Simulation summary

a-In–Ga–Zn–O with cation ratio In:Ga:Zn = 1:1:2, O atom (bonded to 1 In, 1 Ga and 1 Zn; to 1 In, 1 Ga and 2 Zn without the defect; 2.06 Å from the defect) at interstitial H (charge +1; as a hydroxyl; nearest metals In at 2.5 Å, Zn at 2.5 Å, Zn at 2.5 Å, Ga at 2.9 Å and In at 3.2 Å) by HSE06 on r2SCAN geometries (remark: such values missed their lab check; a learned potential made the glass; the sign means little, as η is near 1) => C_Q(¹⁷O) 4.41 MHz
RuCl4 adsorbed on Ru/Si-terminated CsCl-type RuSi(110) by detailed balance with unit sticking on r2SCAN+rVV10//rev-vdW-DF2 (remark: the same calculation in rev-vdW-DF2 missed its lab check on binding energies; may be bound too weakly, as this method favours another spin) => base-10 logarithm of the desorption rate constant in s⁻¹ at 200 °C -29.9, base-10 logarithm of the desorption rate constant in s⁻¹ at 300 °C -21.6, base-10 logarithm of the desorption rate constant in s⁻¹ at 400 °C -15.8